| compound | system | functional | remark | result |
|---|---|---|---|---|
| unsupported 8-cation-layer (101) slab cleaved from ferroelectric o-Hf$_{0.5}$Zr$_{0.5}$O$_{2}$ (Pca21) | polar c axis, alternating Hf and Zr planes, 1×2 supercell, 3 OH⁻ adsorbed on the positive surface and 3 H⁺ on the negative surface per 74 Å² cell | r2SCAN+rVV10 | not checked against measurements | percentage change from bulk in the separation of cation layers 1 and 2 (labelled from the positively polarised face) -11.0 %; percentage change from bulk in the separation of cation layers 2 and 3 (labelled from the positively polarised face) 1.6 %; percentage change from bulk in the separation of cation layers 3 and 4 (labelled from the positively polarised face) -2.0 %; percentage change from bulk in the separation of cation layers 4 and 5 (labelled from the positively polarised face) 0.9 %; percentage change from bulk in the separation of cation layers 5 and 6 (labelled from the positively polarised face) -2.5 %; percentage change from bulk in the separation of cation layers 6 and 7 (labelled from the positively polarised face) 3.4 % |
| a free-standing (111) film of 8 cation layers cut from polar orthorhombic (Pca21) HfO2 | polar axis c, in-plane lattice relaxed, with areas as cut, bare | r2SCAN+rVV10 | this method missed its lab check | percentage change from bulk in the separation of cation layers 1 and 2 (labelled from the positively polarised face) 0.8 %; percentage change from bulk in the separation of cation layers 2 and 3 (labelled from the positively polarised face) 1.2 %; percentage change from bulk in the separation of cation layers 3 and 4 (labelled from the positively polarised face) 1.3 %; percentage change from bulk in the separation of cation layers 4 and 5 (labelled from the positively polarised face) 1.3 %; percentage change from bulk in the separation of cation layers 5 and 6 (labelled from the positively polarised face) 1.2 %; percentage change from bulk in the separation of cation layers 6 and 7 (labelled from the positively polarised face) 1.3 % |
| unsupported 8-cation-layer ZrO$_{2}$ (210) slab cleaved from the antipolar Pbca phase | clean slab, indexed to a 10.1 × 5.3 × 5.1 Å bulk cell | r2SCAN+rVV10 | this method missed its lab check | interlayer relaxation between cation layers 1 and 2 relative to the bulk (numbered from the surface, averaged over both faces) -17.8 %; interlayer relaxation between cation layers 2 and 3 relative to the bulk (numbered from the surface, averaged over both faces) 8.6 %; interlayer relaxation between cation layers 3 and 4 relative to the bulk (numbered from the surface, averaged over both faces) -5.5 %; interlayer relaxation between cation layers 4 and 5 relative to the bulk (numbered from the surface, averaged over both faces) 3.2 % |